Calculated properties

According to r2SCAN+SOC, RuPtAl₂ (P4/mmm) has a ΔH_f of -1.00 eV atom⁻¹.
At the HISS level, Ge3Si2C (P3m1) (+0.5% biaxial strain in the (10-10) plane) shows a volume of 17.9 Å³/atom.